According to MACE-MPA-0 (machine-learned potential), Hg1 Mg2 S3 in P6₃mc has a lowest zone-centre optic mode frequency (negative when imaginary) of 21.41 1/cm.
At the PET-OMAD-S (machine-learned potential) level, AlB2-type WB₂ shows a lowest zone-centre optic mode frequency (negative when imaginary) of 246.0 1/cm.